Al₂Ca (space group Fd3̄m, #227), Al self-interstitial (Alᵢ), non-split, open-site interstitial, lowest E_f of those found | DFT (r2SCAN) | relaxation volume (96-site supercell): 52.3 Å³
(Sr, Sn)-codoped w-AlN with Sr on 8.33% and Sn on 8.33% of cation sites, unstressed, disorder represented by a single Al₄₀Sr₄Sn₄N₄₈ quasirandom cell | r2SCAN+rVV10 | effective coordination number of Al: 3.9 | mean bond length of Al: 1.905 Å | effective coordination number of Sr: 4.1 | mean bond length of Sr: 2.361 Å | effective coordination number of Sn: 4.1 | mean bond length of Sn: 2.067 Å
MoCl₅ + (CH₃)₂NNH₂ → Mo(CH₃N(CH₃)NH)Cl₄ + HCl (protonolysis, gas phase) | ωB97X-D3(BJ) | Mo-Cl distance (reacting bond in the first reactant): 2.28 Å | Mo-Cl Mayer bond order (reacting bond in the first reactant): 1.13 | Hirshfeld charge on the Mo in the first reactant: 0.65 e | H-N distance (reacting bond in the second reactant): 1.01 Å | H-N Mayer bond order (reacting bond in the second reactant): 0.99
HCHO adsorbed on Si(100)-(2×1) with one OH and one H per dimer, all OH on the same side of the row, molecular adsorbate, areal density 0.85 nm⁻² | r2SCAN+rVV10 (remark: not checked against measurements; at best metastable, as a reacted form is lower in r2SCAN+rVV10) | adsorption energy (negative if bound): -0.54 eV
bare Ru(0001) slab, Ti atom (bonded to 4 N, and to Ru of the surface) of intact adsorbed Ti(NMe2)4, adsorption density 0.99 nm⁻² | r2SCAN+rVV10 | shortest bond length Ti-N: 1.98 Å | longest bond length Ti-N: 2.07 Å | bond length Ti-Ru (to the surface): 2.77 Å | height above the adsorbate-free surface's top heavy atom: 2.4 Å
monoclinic HfO2 (space group P21/c), C on O's site next to interstitial H, in its lowest form at each charge | hybrid DFT (HSE06) (remark: not checked against measurements) | change in formation energy at a hydrostatic volume change of -1.5% (charge +1, Fermi level at the valence band top): 43 meV | change in formation energy at a hydrostatic volume change of +1.5% (charge +1, Fermi level at the valence band top): -47 meV | change in formation energy at -2% biaxial strain in the (001) plane (charge +1, Fermi level at the valence band top): 184 meV | change in formation energy at +2% biaxial strain in the (001) plane (charge +1, Fermi level at the valence band top): -227 meV | change in formation energy at -1% strain under uniaxial stress along [100] (charge +1, Fermi level at the valence band top): 5 meV | change in formation energy at +1% strain under uniaxial stress along [100] (charge +1, Fermi level at the valence band top): -4 meV
amorphous Al₂O₃ film surface with an areal OH density of 7.2/nm², reaction C6H5S* + H2 → PhSH + H* at a full inhibitor layer of benzenethiol (bound by PhSH + OH* → C6H5S* + H2O; 2.7 per nm²), 1.11 nm² surface unit cell | r2SCAN+rVV10 (remark: one patch of a glass that a learned potential made; the reference surface relaxed to a lower form; the slab has a lower form) | Bader charge of the reacting Al atom at the transition state: 2.56 e | Bader charge of the reacting S atom at the transition state: -0.33 e
AlN (space group P6₃mc, #186), struck Al lattice atom, wurtzite structure, bonded to 4 N, 192-atom cell at 0 K, kicked along [0.78 0.11 -0.89 -1], 52° from pointing at a bonded neighbour, on a line that passes 1.0 Å from the Al atom 4.2 Å ahead, one trajectory after a recoil of 42.8 eV | PBEsol on r2SCAN geometries (remark: not checked against measurements) | potential energy over the perfect crystal's (at the trajectory's highest frame): 30.52 eV
gas-phase dissociation Al(NEt2)3 → Al(NEt2)2 + NEt2 | r2SCAN-D4//ωB97X-D3(BJ) (remark: not checked against measurements) | bond dissociation energy at 0 K: 3.61 eV
Al-doped layered hexagonal Ga₀.₇₅Sc₀.₂₅N (25% of cation sites, layers held flat), unstressed, disorder represented by a single Ga₂₄Sc₁₂Al₁₂N₄₈ quasirandom cell | HSE06 on r2SCAN+rVV10 geometries (remark: not checked against measurements) | highest filled level relative to the wurtzite phase's (aligned at the anions): 0.98 eV | lowest empty level relative to the wurtzite phase's (aligned at the anions): 0.00 eV
GaAs (F-43m) at a substitutional Zn doping level of 8.1×10²⁰ cm⁻³ (Ga-site dopant fraction x = 3.7%), periodic dopants in charge state q = 0, undoped lattice parameters from r2SCAN, w/o SOC | DFT (r2SCAN) (remark: the same calculation in HSE06 missed its lab check) | rise of the absorption edge: 0.437 eV | optical effective mass of the holes: 0.417 m_e | unscreened plasma energy: 1.64 eV
Sc₅Rh₂In₄ (space group Pbam, #55), at the r2SCAN equilibrium geometry, lattice constants ordered c < a < b | r2SCAN + spin-orbit coupling | mean Fermi velocity: 4.29 ×10⁵ m/s
Al₂O₃ on InGaZn₄O₇ (both amorphous), In atom (bonded to 5 O at 2.04 to 2.50 Å; 4.6 Å into the amorphous InGaZn4O7 from the interface) in a stack | HSE06 ΔSCF (remark: atoms' shifts narrowly missed their lab check; one small model of the interface) | core-level In 3d binding-energy shift (relative to the mean line inside the amorphous InGaZn4O7): 0.46 eV
O vacancy filled by one H in amorphous In-Ga-Zn oxide, In:Ga:Zn atomic ratio 2:1:3, q = +1, H bound to In (1.80 Å), Zn (2.02 Å) and Zn (2.21 Å), with its nearest O at 2.39 Å | DFT (r2SCAN) (remark: a learned potential made the glass; this method's wavenumbers just missed their lab check) | highest harmonic wavenumber of H: 1550 cm-1 | Bader charge of H: -0.42 e
wurtzite GaN, pair made of Zn replacing Ga and H at an interstitial site (Zn_Ga–Hᵢ), defect charge 0, point group C3v | RPBE at r2SCAN's lattice | bond length H-N (at the defect): 1.017 Å
hydroxylated (101) surface of α-cristobalite SiO₂, 4.9 OH nm⁻², all single silanols, reaction O-Hf(NEt2)3* + NH3 → O-Hf(NH2)(NEt2)2* + HNEt2 (co-reactant's ligand exchange; following O-H* + Hf(NEt2)4 → O-Hf(NEt2)3* + HNEt2; the grafted Hf is bonded to one O and one OH of the surface), surface cell area 1.63 nm² | transition-state theory on rev-vdW-DF2//r2SCAN+rVV10 (remark: r2SCAN+rVV10 missed its lab check on barriers; a higher saddle may lie on the way; a lower path may exist) | log10 of the rate of crossing the barrier in s⁻¹ (from the gas at 1 Torr, per free site, 100 °C): -3.8 | log10 of the rate of crossing the barrier in s⁻¹ (from the gas at 1 Torr, per free site, 200 °C): -2.6 | log10 of the rate of crossing the barrier in s⁻¹ (from the gas at 1 Torr, per free site, 300 °C): -1.8 | log10 of the rate of crossing the barrier in s⁻¹ (from the gas at 1 Torr, per free site, 400 °C): -1.2 | log10 of the rate constant of crossing the barrier in s⁻¹ (from the adsorbed state, 100 °C): -0.9 | log10 of the rate constant of crossing the barrier in s⁻¹ (from the adsorbed state, 200 °C): 2.0